DFT results

compound, symmetry, functional, remark, formation energy [eV/atom]
Lu2Y2N3F3, Pm, r²SCAN, doubtful: it includes the strain energy of another functional's geometry, -2.87
LiAg2Br3, Cmmm, PET-OMat-S (machine-learned potential), -, -0.83